Q: What does r2SCAN meta-GGA give for the orthorhombic Er2Pt9Ga3 (110) surface [Cmcm]?
A: The E_ads(O) from r2SCAN is 0.15 eV, the adsorption energy of CO calculated with the r²SCAN functional is -1.73 eV and the r²SCAN adsorption energy difference ΔE_O − ΔE_CO is 1.88 eV.